First-principles data

HSE06 predicts that a H interstitial defect (H_i) in Si (silicon) (spin magnetic moments of 0 and 1 μB in charge states +1 and 0, respectively) (remark: one charge is never the lowest (negative U); such barriers missed their lab check, and real ones can be far lower) has a Marcus capture barrier (electron capture at charge +1) of 0.13 eV.
HSE06 predicts that a vacancy–H defect pair (V_N–H_i) in GaN (gallium nitride) (spin magnetic moments of 1 and 0 μB in charge states +1 and 0, respectively) (remark: one charge is never the lowest (negative U); such barriers missed their lab check, and real ones can be far lower) has a Marcus capture barrier (electron capture at charge +1) of 0.00 eV, a classical capture barrier from the configuration-coordinate curves (hole capture at charge 0) of 0.39 eV and a Marcus capture barrier (hole capture at charge 0) of 0.23 eV.